SG4 run on YPt2Cu intermetallic (P4/mmm), neutral point defect v_Pt, supercell size: 32 atoms, reference: pure elements (remark: doubtful: it includes the strain energy of another functional's geometry) finished: E_f = 2.22 eV